Calculated properties

gaseous InCp3, name: tris(cyclopentadienyl)indium by ωB97X-D3(BJ) -> Hirshfeld charge on the In atom 0.59 e, least positive Hirshfeld charge on one cyclopentadienyl ligand -0.20 e, most positive Hirshfeld charge on one cyclopentadienyl ligand -0.19 e